gaseous AlMe2Br, name: bromodimethylaluminium by ωB97M-V//ωB97X-D3(BJ) => change in the cation's energy on relaxing from the neutral's geometry -0.50 eV
gaseous [NbF5]2, name: niobium pentafluoride dimer by ωB97M-V//ωB97X-D3(BJ) => change in the cation's energy on relaxing from the neutral's geometry -2.08 eV, change in the anion's energy on relaxing from the neutral's geometry -0.92 eV
gaseous InBr3(NCMe), name: (acetonitrile)tribromoindium by ωB97M-V//ωB97X-D3(BJ) => change in the cation's energy on relaxing from the neutral's geometry -0.89 eV, change in the anion's energy on relaxing from the neutral's geometry (the anion is in loosely held pieces) -1.95 eV
gaseous Ga(NCO)3, name: tris(isocyanato)gallium by ωB97M-V//ωB97X-D3(BJ) => change in the cation's energy on relaxing from the neutral's geometry -0.61 eV, change in the anion's energy on relaxing from the neutral's geometry -1.82 eV
gaseous MoMeCl5, name: pentachloro(methyl)molybdenum by ωB97M-V//ωB97X-D3(BJ) => change in the cation's energy on relaxing from the neutral's geometry (the cation is rearranged) -3.32 eV, change in the anion's energy on relaxing from the neutral's geometry -0.28 eV
gaseous IrI(CO)3, name: tricarbonyliodoiridium by ωB97M-V//ωB97X-D3(BJ) => change in the cation's energy on relaxing from the neutral's geometry -0.19 eV, change in the anion's energy on relaxing from the neutral's geometry -0.23 eV
gaseous TeOF, name: fluorooxotellurium by ωB97M-V//ωB97X-D3(BJ) => change in the cation's energy on relaxing from the neutral's geometry -0.11 eV, change in the anion's energy on relaxing from the neutral's geometry -0.17 eV
gaseous AsH2Me, name: methylarsine by ωB97M-V//ωB97X-D3(BJ) => change in the cation's energy on relaxing from the neutral's geometry -0.63 eV
gaseous Mo(C2H4)(CO)5, name: pentacarbonyl(ethylene)molybdenum by ωB97M-V//ωB97X-D3(BJ) => change in the cation's energy on relaxing from the neutral's geometry -0.31 eV
gaseous ZrCpBr2, name: dibromo(cyclopentadienyl)zirconium by ωB97M-V//ωB97X-D3(BJ) => change in the cation's energy on relaxing from the neutral's geometry -0.07 eV
gaseous GaMe2I, name: iododimethylgallium by ωB97M-V//ωB97X-D3(BJ) => change in the cation's energy on relaxing from the neutral's geometry -0.30 eV
gaseous PdOF, name: fluorooxopalladium by ωB97M-V//ωB97X-D3(BJ) => change in the cation's energy on relaxing from the neutral's geometry -0.11 eV, change in the anion's energy on relaxing from the neutral's geometry -0.07 eV
gaseous In(allyl)Me2, name: (allyl)dimethylindium by ωB97M-V//ωB97X-D3(BJ) => change in the cation's energy on relaxing from the neutral's geometry -0.94 eV
gaseous ZnMe(Me-amd), name: (N,N'-dimethylacetamidinato)(methyl)zinc by ωB97M-V//ωB97X-D3(BJ) => change in the cation's energy on relaxing from the neutral's geometry -0.17 eV
gaseous Te(OH)(OEt), name: ethoxo(hydroxo)tellurium by ωB97M-V//ωB97X-D3(BJ) => change in the cation's energy on relaxing from the neutral's geometry -0.33 eV
gaseous Co(OAc), name: (acetato)cobalt by ωB97M-V//ωB97X-D3(BJ) => change in the cation's energy on relaxing from the neutral's geometry -0.27 eV, change in the anion's energy on relaxing from the neutral's geometry (the anion is rearranged) -0.22 eV
gaseous YH(vinyl)2, name: hydridodivinylyttrium by ωB97M-V//ωB97X-D3(BJ) => change in the cation's energy on relaxing from the neutral's geometry (the cation is rearranged) -3.57 eV, change in the anion's energy on relaxing from the neutral's geometry -0.21 eV
gaseous Hf(OiPr)3, name: triisopropoxohafnium by ωB97M-V//ωB97X-D3(BJ) => change in the cation's energy on relaxing from the neutral's geometry -0.35 eV, change in the anion's energy on relaxing from the neutral's geometry -0.02 eV
gaseous HfF2(NMe2), name: (dimethylamido)difluorohafnium by ωB97M-V//ωB97X-D3(BJ) => change in the cation's energy on relaxing from the neutral's geometry -0.23 eV, change in the anion's energy on relaxing from the neutral's geometry -0.01 eV
gaseous TiF2(NH3), name: amminedifluorotitanium by ωB97M-V//ωB97X-D3(BJ) => change in the cation's energy on relaxing from the neutral's geometry -0.29 eV
gaseous Si(nPr)Cl2, name: dichloro(propyl)silicon by ωB97M-V//ωB97X-D3(BJ) => change in the cation's energy on relaxing from the neutral's geometry -1.23 eV, change in the anion's energy on relaxing from the neutral's geometry -0.91 eV
gaseous TaCl(OMe), name: chloro(methoxo)tantalum by ωB97M-V//ωB97X-D3(BJ) (remark: a ground state's spin is unsure; spin-contaminated) => change in the cation's energy on relaxing from the neutral's geometry -0.33 eV, change in the anion's energy on relaxing from the neutral's geometry -0.06 eV
gaseous As4, name: tetraarsenic by ωB97M-V//ωB97X-D3(BJ) => change in the cation's energy on relaxing from the neutral's geometry -0.45 eV
gaseous Sn(vinyl), name: vinyltin by ωB97M-V//ωB97X-D3(BJ) => change in the cation's energy on relaxing from the neutral's geometry -0.07 eV, change in the anion's energy on relaxing from the neutral's geometry -0.05 eV
gaseous AsMe2(SMe), name: (methanethiolato)dimethylarsine by ωB97M-V//ωB97X-D3(BJ) => change in the cation's energy on relaxing from the neutral's geometry -0.52 eV
gaseous SnH(OH)2, name: hydridodihydroxotin by ωB97M-V//ωB97X-D3(BJ) => change in the cation's energy on relaxing from the neutral's geometry -1.06 eV, change in the anion's energy on relaxing from the neutral's geometry -0.68 eV
gaseous In(acac)3, name: tris(acetylacetonato)indium by ωB97M-V//ωB97X-D3(BJ) => change in the cation's energy on relaxing from the neutral's geometry -0.63 eV
gaseous TiCl2(NH2)2, name: diamidodichlorotitanium by ωB97M-V//ωB97X-D3(BJ) => change in the cation's energy on relaxing from the neutral's geometry -0.74 eV, change in the anion's energy on relaxing from the neutral's geometry -0.70 eV
gaseous Hf(NMe2)(OEt), name: (dimethylamido)(ethoxo)hafnium by ωB97M-V//ωB97X-D3(BJ) => change in the cation's energy on relaxing from the neutral's geometry -0.33 eV
gaseous GeCl3(OtBu), name: (tert-butoxy)trichlorogermane by ωB97M-V//ωB97X-D3(BJ) (remark: the ion is at best metastable) => change in the cation's energy on relaxing from the neutral's geometry -0.78 eV
gaseous MoCpCl, name: chloro(cyclopentadienyl)molybdenum by ωB97M-V//ωB97X-D3(BJ) => change in the cation's energy on relaxing from the neutral's geometry -0.22 eV, change in the anion's energy on relaxing from the neutral's geometry -0.03 eV
gaseous Mn(O2CH), name: (formato)manganese by ωB97M-V//ωB97X-D3(BJ) => change in the cation's energy on relaxing from the neutral's geometry -0.23 eV, change in the anion's energy on relaxing from the neutral's geometry -0.10 eV